Calculated properties

| Formula | Symmetry | System | Theory | Remark | Result |
|---|---|---|---|---|---|
| the reactant complex of the gas-phase abstraction Cu(iPr-amd) + Cl → Cu(CH3CH(CH3)NC(CH2)NCH(CH3)CH3) + HCl | - | doublet; iPr-amd: N,N'-diisopropylacetamidinate | PW6B95-D3(BJ)//ωB97X-D3(BJ) | not checked against measurements | ΔH_298 with respect to the isolated reactants -331.8 kJ/mol |
| aluminum arsenide | F-43m | pulled along [100] under a steady isostatic pressure of 4 GPa, otherwise free to deform, stress and strain zeroed after pressurization | DFT (r2SCAN) | - | transverse strain along [010] at 1% tensile strain -0.3 %; transverse strain along [010] at 2.5% tensile strain -0.9 %; transverse strain along [010] at 5% tensile strain -1.7 %; transverse strain along [010] at 7.5% tensile strain -2.4 %; transverse strain along [010] at 10% tensile strain -3.1 %; transverse strain along [010] at 12.5% tensile strain -3.6 % |